DFT results

Compound; Case; Theory; Remark; BE(Mo 3d5/2) relative to the Fermi edge with single-line experimental calibration [eV]; XPS chemical shift of Mo 3d5/2 from the substrate component [eV]; Initial-state Mo 3d5/2 chemical shift referenced to the substrate signal [eV]; Mo 3d5/2 core-level shift from the substrate line (final-state part only) [eV]
adsorbate-free Mo(110); "surface Mo atom (bonded to 10 Mo, and to F of the adsorbate; 0.1 Å above the adsorbate-free surface's top heavy atom) beside intact adsorbed CH3F, 0.89 nm⁻² coverage"; r2SCAN ΔSCF on r2SCAN+rVV10 geometries; its lab check passed, but had no case like this; 227.83; -0.06; 0.09; -0.15